Computed values

Formula, System, Theory, Remark, Activation barrier from the adsorbed reactant [eV]
splitting of CH3N(C)CH* into co-products CH3NC* and CH* on the (0001) face of ruthenium, -, r²SCAN+rVV10//rev-vdW-DF2, the same calculation in rev-vdW-DF2 missed its lab check, 0.46
reaction Mo(CH2CHCH2)Cp(CO)2* → Mo(cyclo[CCHCHCHCH])(CH2CHCH2)(CO)2* + H* on Mo(110) precovered with 2.9 CH2CHCH2 per nm², periodic surface cell of 1.75 square nanometres, RPBE//rev-vdW-DF2, "the layer rearranges into a higher form than its reference, and a lower one may exist; an adsorbed state may be short-lived; the search may have missed a lower arrangement of the layer; the reactant is unbound in this method, so this means little", 1.24